First-principles data

When the gas-phase dissociative electron attachment e⁻ + GaMe(vinyl) → Ga(vinyl) + CH3⁻ is calculated with r2SCAN-D4//ωB97X-D3(BJ) (remark: not checked against measurements), the reaction threshold energy from thermochemistry at 0 K is 1.53 eV.
We ran r2SCAN on r2SCAN+rVV10 geometries on a surface Ru atom (bonded to O and 9 Ru, and to 2 C of the adsorbate; 0.9 Å below the adsorbate-free surface's top heavy atom) beside reacted RuCpEt(CO)2 (split into C7H5O2Ru (on Ru) and C2H5 (on Ru)) on Ru(0001)-p(2×2)-O (θ = 1/4, hcp sites) (coverage 0.99 per nm²) (remark: other products may be lower) and found that its ground-state Bader charge of Ru is 0.39 e and its Q_Bader of Ru (final state, incl. core-hole charge) is 0.06 e.
When the reaction SiCH3* → CH3* + Si* on Co/Si-terminated CoSi(100) precovered with 7.7 O per nm² (1.17 nm² cell) is calculated with optB88-vdW//rev-vdW-DF2 (remark: not checked against measurements; the surface itself rearranges; the layer rearranges into a lower form than its reference; the layer has a lower arrangement that the search missed), the reaction energy with each species adsorbed separately is 0.28 eV.
When the gas-phase dissociation Zn(allyl)Me → Zn(allyl) + CH3 is calculated with r2SCAN-D4//ωB97X-D3(BJ) (remark: not checked against measurements), the bond dissociation energy at 0 K is 2.79 eV.
We ran PBEsol ΔSCF on r2SCAN+rVV10 geometries on a Si atom (bonded to 2 C and 2 Cl) of intact adsorbed SiMe2Cl2 on clean Si(100)-p(2×2) with buckled dimers (coverage 0.85 per nm²) (remark: its lab check passed, but had no case like this; at best metastable, as a reacted form is lower; less sure, as electrons probably drifted into a level that the hole pulls down) and found that its Si 2p3/2 core-electron binding energy (CEBE) from the adsorbate-free substrate's vacuum level on a scale anchored to one measured line is 107.52 eV and its Si 2p3/2 binding energy shift relative to the substrate peak is 3.18 eV.
When magnesium replacing indium (Mg_In) in bixbyite diindium trioxide (space group Ia3̄) (C2-symmetric In site, charge -1, no free-carrier scattering) is calculated with r2SCAN + T-matrix and Boltzmann transport (remark: this method missed its lab check on dopants that give free carriers; the defect's scattering is probably a little low), the n_defect for a 10% reduction in κ_L at 300 K is 2.2e+20 cm⁻³.
We ran r2SCAN+rVV10 on SiH2I2 adsorbed on bare Ir(111) (coverage 0.98 per nm², reacted: split into SiH (on Ir), H (on Ir) and 2 × I (on Ir), 1 Si-H and 2 I-Si bonds opened) (remark: this method missed its lab check; other products may be lower) and found that its adsorption energy of the reacted state relative to the gas-phase molecule (negative if exothermic) is -5.22 eV.
We ran r2SCAN+rVV10 on wurtzite-structure Al₀.₆₇Sc₀.₃₃N with 8.33% of its cation sites occupied by B ((0001) film at -2% biaxial strain, one quasi-random Al28Sc16B4N48 cell, uniform polarization reversal through the layered hexagonal structure) and found that its transition-state volume per cation is 20.25 Å3, its transition-state c/a ratio is 1.454 and its calculated band gap E_g (at the transition state) is 1.9 eV.
We ran r2SCAN+rVV10//rev-vdW-DF2 on decomposition of adsorbed CHCH₂CCCH to adsorbed CH₂CCCH and adsorbed CH on the Rh(211) surface (remark: the same calculation in rev-vdW-DF2 missed its lab check; the slab's lower magnetic state isn't used) and found that its forward activation barrier from the adsorbed reactant is 0.70 eV.
We ran PBE0-D3(BJ)/SMD//B3LYP-D4 on the aqueous cleavage of the Si-Cl bond of Si(SiH3)3-Cl (a cluster model of silicon after a halogen's etch) by HO2⁻ (keeping its O-O bond) (3 further explicit waters, etchant at 1 mol/L, associative path) (remark: this method missed its lab check; the change with temperature is unreliable; rough, as its top isn't a saddle) and found that its log10 k (Eyring, per bond, k in s⁻¹, 80 °C, 1 M etchant) is 5.4.
When the N_O defect in a-In-Ga-Zn-O with a cation ratio of In:Ga:Zn = 2:1:1 (at an O site originally bonded to Zn at 1.92 Å, Zn at 2.02 Å, In at 2.09 Å, In at 2.15 Å) is calculated with HISS (remark: a learned potential made the glass; not checked against measurements, and a related check on crystals missed; a single hole may be bound too weakly; one site in one model), the donor level (1+/0) below E_c is 1.01 eV, the acceptor level (0/1-) below E_c is 1.60 eV, the donor level (1+/0) above E_v is 2.14 eV and the acceptor level (0/1-) above E_v is 1.55 eV.
When Mo substituting for Si at the coincidence interface of tetragonal MoSi2(110) with TiN(001) (one antisite atom per 1.06 nm², matched at 6:12 surface cells, rotated by 1.7°, TiN strained by 2.7% and -3.8%) is calculated with RPBE (remark: the same calculation in r2SCAN missed its lab check; an idealized interface, with no sites tried inside the TiN), the ΔW_sep per antisite (Rice–Wang), antisite on the TiN fracture surface, negative if embrittling is 5.66 eV.
We ran r2SCAN-D4/SMD//B3LYP-D4 on In(OH)₂(H₂O)–NHIn(OH)₂(H₂O) + H₃O⁺(aq) (In–N acid hydrolysis, InN cluster model) (3 further explicit waters, etchant at 1 mol/L, hydrolysis) (remark: this method missed its lab check; the metal has fewer neighbors than in many solids, so may react far more easily than its film; the metal may hold too few waters; ωB97M-V's barriers on metals are below measured ones; forms with a further bridge, which can be much lower, were left out) and found that its Δ‡G at 25 °C (greatest increase from the reactants or any preceding local minimum) is 72.4 kJ mol⁻¹ and its log10 k (Eyring, per bond, k in s⁻¹, 25 °C, 1 M etchant) is 0.1.
When a Zn atom (neighbours O at 1.89, 1.99, 2.00 and 2.02 Å; nearest metal Zn at 2.61 Å; 3.93 Å from the defect) at interstitial H (charge +1; as a hydroxyl; nearest metals Zn at 2.5 Å, In at 2.6 Å, Zn at 2.6 Å, Zn at 2.6 Å and Zn at 2.6 Å) in amorphous In-Zn oxide (In:Zn = 1:3) is calculated with r2SCAN ΔSCF (remark: not checked against measurements; a learned potential made the glass; without the cell's charged background, about 0.2 eV higher per unit of positive charge), the Zn 2p core-level binding energy shift relative to the Zn average in the defect-free film is 0.19 eV.
We ran LAK ΔSCF on r2SCAN geometries on an In atom (neighbours O at 2.05, 2.11, 2.15, 2.17 and 2.20 Å; nearest metal Zn at 3.01 Å; 2.26 Å from the defect) at an O vacancy (charge +2; the missing O was bonded to 2 In, 1 Ga and 1 Zn; nearest metals In at 2.3 Å, In at 2.3 Å, Zn at 2.5 Å, Ga at 2.9 Å and Ga at 3.2 Å) in amorphous InGaZnO4 (remark: not checked against measurements; a learned potential made the glass; without the cell's charged background, about 0.2 eV higher per unit of positive charge) and found that its In 3d core-level binding energy shift relative to the In average in the defect-free film is 0.48 eV.
When the reaction F* + aniline → NHPh* + HF on amorphous Al2O3 with 7.2 F per nm² (1.11 nm² cell) is calculated with r2SCAN+rVV10 (remark: this method missed its lab check on barriers; one patch of a glass that a learned potential made; the slab has a lower form), the TS energy relative to separated reactants is 0.26 eV.